[PBEsol] Nb3WMo6 [P21/m], (010) surface, 6.7 Å film: surface formation energy = 3.14 J m-2
[PBEsol] SrHfPd2(110) [P4/mmm], 4.8 Å thick layer: surface formation energy = 0.97 J m-2
[r²SCAN] Pb2SnSSe2(100) [Imm2], 8.4 Å thick layer: surface formation energy = 0.22 J m-2
[r2SCAN+rVV10] Rh2Ni3(001) [Immm], 12.8 Å thick layer: surface formation energy = 2.59 J m-2
[LDA] Hf8C2N3 [C2/m], (110) surface, 11.0 Å film (remark: doubtful: it includes the strain energy of another functional's geometry): surface formation energy = 2.67 J m-2
[HSE06] Y6AlTe2(10-10) [P-62m], 14.2 Å thick layer (remark: doubtful: it includes the strain energy of another functional's geometry): surface formation energy = 0.65 J m-2
[CHGNet 0.3.0 (machine-learned potential)] Gd2AgZn [P4/mmm], (110) surface, 10.1 Å film: surface formation energy = 0.54 J m-2
[r²SCAN] RbSrSb [P4/nmm], (100) surface, 11.2 Å film: surface formation energy = 0.38 J m-2
[PBEsol] HfNiSi3(010) [Cmmm], 10.1 Å thick layer: surface formation energy = 1.86 J m-2
[r2SCAN+SOC] YAlSi(10-10) [P-62m], 18.1 Å thick layer: surface formation energy = 1.23 J m-2
[HSE06] MgIrGe [P4/nmm], (100) surface, 12.2 Å film (remark: doubtful: it includes the strain energy of another functional's geometry): surface formation energy = 1.39 J m-2
[r²SCAN] MgAl2GeO6(010) [C2/c], 10.2 Å thick layer (remark: doubtful: it includes the strain energy of another functional's geometry): surface formation energy = 1.59 J m-2
[LDA] PtCu3(0001) [P6_3/mmc], 6.3 Å thick layer (remark: doubtful: it includes the strain energy of another functional's geometry): surface formation energy = 1.85 J m-2
[HSE06] Ni8Al [I4/mmm], (001) surface, 5.2 Å film (remark: doubtful: it includes the strain energy of another functional's geometry): surface formation energy = 1.71 J m-2
[HSE06] Sr3In4Ga2(010) [C2/m], 4.9 Å thick layer (remark: doubtful: it includes the strain energy of another functional's geometry): surface formation energy = 0.70 J m-2
[r²SCAN] TbAg2Si2(100) [I4/mmm], 4.1 Å thick layer: surface formation energy = 1.34 J m-2